r2SCAN meta-GGA run on Co-Ni compound CoNi [R-3m, No. 166], at a pressure of 9 GPa finished: cell volume per atom = 10.2 Å^3/atom
DFT (PBEsol) run on Sr-Cu-Sn compound SrCuSn [P6_3/mmc, No. 194] finished: cell volume per atom = 26.3 Å^3/atom
PBEsol+D3 run on Sr4CaO5 (strontium calcium oxide) [I4/m, No. 87] (remark: without LO-TO splitting) finished: highest-frequency Γ mode without LO–TO splitting = 392 cm-1
GLLB-SC run on Si3GeC2 [Cmc21], +1% uniaxial strain along [100] finished: conduction-band effective mass = 0.33 m_0
vdW-DF2 run on C6H6N2OS2 [P2_1, No. 4] finished: computed energy gap = 1.64 eV
DFT (PBEsol) run on Bi2Se3 (bismuth selenide) [P-42_1c, No. 114] finished: median photon energy of the optical transitions = 2.454 eV
DFT (PBEsol) run on K2ZrF6 [P-62m] (remark: doubtful) finished: direction-averaged hole mass mh (harmonic mean) = 7.758 m_0
N12-SX run on C6H8B2O4 [P-1], +2.4% biaxial strain in the (010) plane (remark: doubtful) finished: direction-averaged hole mass mh (harmonic mean) = 1.694 m_0
DFT-LDA run on Pt16BiSb (platinum bismuth antimonide) [C2/m, No. 12] finished: computed energy gap = 0.00 eV
DFT-LDA run on Co-Ag-Sn compound CoAgSn6 [R-3, No. 148] finished: bulk modulus B0 = 69 GPa
r2SCAN meta-GGA run on K-Ca-Bi compound KCaBi [P4/nmm, No. 129] finished: cell volume per atom = 40.9 Å^3/atom
DFT (PBEsol) run on CsNbO3 [P4mm] (remark: doubtful) finished: direction-averaged hole mass mh (harmonic mean) = 1.582 m_0